DFT results

[AM05] monoclinic Li2CdSnTe3Se (space group Cm) (remark: doubtful: it includes the strain energy of another functional's geometry): energy of mixing from Li2CdSnTe4 and Li2CdSnSe4 in the I-42m structure = 3.456 meV/atom